Crystal; Space group; Case; Method; Electron mobility (directional average, 300 K) [cm²/Vs]; Electron mobility (strain-plane average, 300 K) [cm²/Vs]; μe,⊥(300 K) along the strain-plane normal [cm²/Vs]; Isotropically averaged hole mobility (T = 300 K) [cm²/Vs]; μh (strain-plane average, 300 K) [cm²/Vs]; 300 K hole mobility in the direction normal to the strained plane [cm²/Vs]
InGaAlN3; P3m1; -0.8% biaxial strain in the (0001) plane; PBEsol on HSE06 bands+SOC; 1105; 1000; 1315; 27.35; 39.79; 2.473